First-principles data

formula, symmetry, system, functional, remark, result
Al2 Ga3 N4 P1, "Cm, No. 8", -, RS-DDH, -, calculated widest gap in the density of states around E_F 1.459 eV; calculated electronic gap between occupied and empty levels 1.459 eV
As1 Ga4 N1 P2, "Cm, No. 8", -, hybrid DFT (HSE06), -, calculated widest gap in the density of states around E_F 0.405 eV; calculated electronic gap between occupied and empty levels 0.405 eV
Cu2 S2 Se2 Si1 Zn1, "C2, No. 5", "I replacing S, 1 in 8", r2SCAN50, doubtful, calculated widest gap in the density of states around E_F 3.145 eV
Ag3 S3 Se1 V1, "R3m, No. 160", "Pb replacing Ag, 1 in 12", hybrid DFT (HSE06), -, calculated widest gap in the density of states around E_F 1.582 eV; calculated electronic gap between occupied and empty levels 1.582 eV; cell spin magnetic moment 1 μ_B; maximum atom-resolved spin moment 0.999 μ_B